Computed values

We ran DFT (PBEsol) on the (101) surface of V5Se4 (I4/m) (6.2 Å film) and found that its N(E) within ~0.2 eV of EF is 0.726 states/eV per atom.

When TiAu (P4/mmm) is calculated with DFT (PBEsol), the N(E) within ~0.4 eV of EF is 1.201 states/eV per atom.